crystal & symmetry & method & result \\
\hline
PdPt$_2$Te$_3$(21$\bar{3}$0) surface & #194 & r²SCAN+rVV10 & E$_{surf}$ 0.7 J/m^2 \\
Rb$_6$PdH$_2$ & #12 & a learned potential, harmonic, on a structure that the potential relaxed and DFT didn't & minimum optical mode frequency at Γ from a machine-learning force field (MLFF, imaginary modes negative) 20 1/cm; ω$_{max}$(Γ) (MLIP, no LO-TO splitting) 1658 1/cm; lowest cell-doubling zone-boundary phonon frequency (MLIP, imaginary modes shown as negative) 7 1/cm; phonon ω$_{max}$ (MLIP) 1659 1/cm \\